Calculated properties

At the r²SCAN level, Ge2 Pd3 Pt1 (space group Ibam) shows a zz component of the Ge electric-field-gradient tensor in its principal axis system of -7.11 ×10²¹ V/m², an asymmetry parameter of the electric field gradient at Ge of 0.07, a magnitude of C$_Q$(Ge) of 33.7 MHz and a highest ν$_{NQR}$(Ge) of 5.61 MHz.
At the r²SCAN level, Cr4 Ga6 Se15 (space group Cm) shows a depth of the other spin channel's band edge below the valence band maximum of 0.27 eV and a CBM offset between the two spin channels of 0.90 eV.